{"formula": "LaPdSb", "sg": "#194", "xc": "r2SCAN+SOC", "remark": "The undoped crystal's own electrons and holes change the coefficient by 10 μV/K or more up to 10²⁰ per cm³ at 300 K, up to 10²⁰ at 600 K and up to 10²⁰ at 900 K, and the second set's often at heavier doping and lower temperature too. Those values, of which some even have their sign reversed, hang on the overlap, and on giving electrons and holes the same relaxation time. HSE06 gives these bands no gap", "intrinsic carrier concentration at 300 K [per cm³]": 1.7e+20, "intrinsic carrier concentration at 600 K [per cm³]": 2.6e+20, "intrinsic carrier concentration at 900 K [per cm³]": 3.6e+20}
{"formula": "Co3InSnS2", "sg": "R-3m", "xc": "r2SCAN+SOC", "remark": "The undoped crystal's own electrons and holes change the coefficient by 10 μV/K or more up to 10¹⁹ per cm³ at 300 K, up to 10²⁰ at 600 K and up to 10²¹ at 900 K, and the second set's often at heavier doping and lower temperature too. Those values hang on the gap, and on giving electrons and holes the same relaxation time. r2SCAN usually makes a gap too narrow. HSE06 gives these bands a gap of 0.62 eV", "intrinsic carrier concentration at 300 K [per cm³]": 1.9e+18, "intrinsic carrier concentration at 600 K [per cm³]": 5.8e+19, "intrinsic carrier concentration at 900 K [per cm³]": 2.4e+20}
{"formula": "Sb4Se3S3", "sg": "#11", "xc": "r2SCAN+SOC", "remark": "The undoped crystal's own electrons and holes change the coefficient by 10 μV/K or more up to 10¹⁸ per cm³ at 900 K, and the second set's often at heavier doping and lower temperature too. Those values hang on the gap, and on giving electrons and holes the same relaxation time. r2SCAN usually makes a gap too narrow. HSE06 gives these bands a gap of 1.47 eV", "intrinsic carrier concentration at 600 K [per cm³]": 2.1e+15, "intrinsic carrier concentration at 900 K [per cm³]": 1.7e+17}
{"formula": "YTa3N6", "sg": "#11", "xc": "HSE06+SOC", "intrinsic carrier concentration at 600 K [per cm³]": 2.3e+14, "intrinsic carrier concentration at 900 K [per cm³]": 3.3e+16}
{"formula": "AlSiP", "sg": "#160", "xc": "r2SCAN+SOC", "intrinsic carrier concentration at 900 K [per cm³]": 3.1e+16}
{"formula": "Ba2P7Br", "sg": "#11", "xc": "r2SCAN+SOC", "intrinsic carrier concentration at 900 K [per cm³]": 4.6e+15}
{"formula": "LaY2In3Te6", "sg": "#12", "xc": "HSE06+SOC", "intrinsic carrier concentration at 300 K [per cm³]": 4.3e+16, "intrinsic carrier concentration at 600 K [per cm³]": 1.8e+18, "intrinsic carrier concentration at 900 K [per cm³]": 8.2e+18}
{"formula": "AgGaTe2", "sg": "P-4m2", "xc": "HSE06+SOC", "intrinsic carrier concentration at 300 K [per cm³]": 2.5e+15, "intrinsic carrier concentration at 600 K [per cm³]": 2.6e+17, "intrinsic carrier concentration at 900 K [per cm³]": 2.1e+18}
{"formula": "beta-AgVO3", "sg": "#8", "xc": "r2SCAN+SOC", "remark": "The holes are so heavy that they may hop rather than move in bands, which the calculation assumes", "intrinsic carrier concentration at 900 K [per cm³]": 3.9e+16}
{"formula": "HgBeTe2", "sg": "#122", "xc": "r2SCAN+SOC", "intrinsic carrier concentration at 600 K [per cm³]": 4.4e+14, "intrinsic carrier concentration at 900 K [per cm³]": 4.7e+16}
{"formula": "HgCdTe2", "sg": "#122", "xc": "HSE06+SOC", "intrinsic carrier concentration at 300 K [per cm³]": 1.7e+14, "intrinsic carrier concentration at 600 K [per cm³]": 5.7e+16, "intrinsic carrier concentration at 900 K [per cm³]": 5.4e+17}
{"formula": "SrCaZnP2", "sg": "Cmc21", "xc": "HSE06+SOC", "intrinsic carrier concentration at 600 K [per cm³]": 3.8e+15, "intrinsic carrier concentration at 900 K [per cm³]": 1.7e+17}